DFT results

Within r2SCAN, the Sc-Co-Ru-Al compound ScCoRuAl (F-43m, cubic) is found to have a mean Bader basin volume (Sc) of 9.4 Å³, a mean Bader basin volume (Co) of 16.3 Å³, a mean Bader basin volume (Ru) of 23.3 Å³ and a mean Bader basin volume (Al) of 7.7 Å³. V6MnFe (Pm-3) was studied in r2SCAN, where its interband ε2 (3 eV) equals 18 and its interband ε2 (5 eV) equals 9.3.